formula	system	method	remark	EB(Mo 3d5/2) (EF = 0, calibrated to one experimental line) [eV]	Mo 3d5/2 chemical shift referenced to the substrate's own Mo 3d5/2 line [eV]	initial-state contribution to the substrate-referenced molybdenum 3d5/2 binding-energy shift [eV]	final-state (screening) contribution to the Mo 3d5/2 binding energy shift from the substrate line [eV]
Mo(110), with half a layer of O in threefold hollows (2×1)	surface Mo atom (bonded to H, O and 10 Mo, and to C of the adsorbate; 1.0 Å below the adsorbate-free surface's top heavy atom) beside intact adsorbed GaMe3, coverage 0.89 per nm²	r2SCAN ΔSCF on r2SCAN+rVV10 geometries	its lab check passed, but had no case like this; at best metastable, as a reacted form is lower	228.19	0.29	0.46	-0.17